Simulation summary

formula	symmetry	functional	E_f [eV atom⁻¹]
PdCu2Sn2	P-6m2	rVV10	-0.08
LaNbO4	P2/c	r2SCAN meta-GGA	-3.42